Cu4Ge4Ho3 (Immm, No. 71) by r²SCAN => elastic constant (C44) 71.9 GPa, elastic constant (C55) 72.6 GPa, elastic constant (C66) 93.1 GPa
CoIr3 (C2/m) by r²SCAN => elastic constant (C11) 645 GPa, elastic constant (C12) 134 GPa, elastic constant (C13) 176 GPa, elastic constant (C22) 648 GPa, elastic constant (C23) 198 GPa, elastic constant (C33) 574 GPa
Cs2HfMo3O12 (C2/c, No. 15) by r²SCAN => elastic constant (C46) -2.7 GPa
C4IrSc3 (C2/m, No. 12) by r²SCAN => elastic constant (C11) 391 GPa, elastic constant (C12) 127 GPa, elastic constant (C13) 111 GPa, elastic constant (C22) 405 GPa, elastic constant (C23) 112 GPa, elastic constant (C33) 359 GPa
inverse perovskite InNTb3 by r²SCAN => elastic constant (C11) 193 GPa, elastic constant (C12) 43.7 GPa, elastic constant (C44) 66.0 GPa
Al2B2Mn3 (Cmmm, No. 65) by r²SCAN => elastic constant (C11) 283 GPa, elastic constant (C12) 89.2 GPa, elastic constant (C13) 75.0 GPa, elastic constant (C22) 198 GPa, elastic constant (C23) 78.3 GPa, elastic constant (C33) 144 GPa
Ba5Rh2Zn5 (C2/m, No. 12) by r²SCAN => elastic constant (C44) 12.1 GPa, elastic constant (C55) 11.5 GPa, elastic constant (C66) 12.9 GPa, elastic constant (C15) 2.4 GPa, elastic constant (C25) 1.4 GPa, elastic constant (C35) 3.0 GPa
Ag2GaSbTe4 (Fmm2, No. 42) by r²SCAN+rVV10 => elastic constant (C11) 54.4 GPa, elastic constant (C12) 22.5 GPa, elastic constant (C13) 23.3 GPa, elastic constant (C22) 103 GPa, elastic constant (C23) 38.3 GPa, elastic constant (C33) 33.3 GPa
Ag2CrF6 (P-1, No. 2) by r²SCAN+U => elastic constant (C44) 16.1 GPa, elastic constant (C55) 7.0 GPa, elastic constant (C66) 25.5 GPa, elastic constant (C14) -0.5 GPa, elastic constant (C15) 7.7 GPa, elastic constant (C16) -6.0 GPa
BaNa2O7U2 (I4/mmm, No. 139) by r²SCAN+U => elastic constant (C11) 222 GPa, elastic constant (C12) 78.2 GPa, elastic constant (C13) 58.6 GPa, elastic constant (C33) 87.7 GPa, elastic constant (C44) 45.7 GPa, elastic constant (C66) 48.3 GPa
CaSe4Sr3 (Cmmm, No. 65) by r²SCAN+rVV10 => elastic constant (C11) 88.8 GPa, elastic constant (C12) 15.9 GPa, elastic constant (C13) 40.2 GPa, elastic constant (C22) 113 GPa, elastic constant (C23) 16.1 GPa, elastic constant (C33) 88.3 GPa
Cl9InLiNb3 (P-1, No. 2) by r²SCAN => elastic constant (C44) 13.7 GPa, elastic constant (C55) 11.8 GPa, elastic constant (C66) 9.7 GPa, elastic constant (C14) -0.5 GPa, elastic constant (C15) 1.4 GPa, elastic constant (C16) 5.9 GPa
CoGa3Ho8 (P63mc, No. 186) by r²SCAN => elastic constant (C11) 107 GPa, elastic constant (C12) 51.9 GPa, elastic constant (C13) 43.2 GPa, elastic constant (C33) 77.9 GPa, elastic constant (C44) 47.2 GPa
CaCuGa6 (P4/mmm, No. 123) by r²SCAN => elastic constant (C11) 96.8 GPa, elastic constant (C12) 57.4 GPa, elastic constant (C13) 52.2 GPa, elastic constant (C33) 131 GPa, elastic constant (C44) 29.5 GPa, elastic constant (C66) 23.9 GPa
Mg4STe3 (Pmm2, No. 25) by r²SCAN+rVV10 => elastic constant (C44) 21.1 GPa, elastic constant (C55) 21.0 GPa, elastic constant (C66) 9.3 GPa
strontium magnesium fluoride (Cmc21, No. 36) by r²SCAN => elastic constant (C44) 20.7 GPa, elastic constant (C55) 58.7 GPa, elastic constant (C66) 34.7 GPa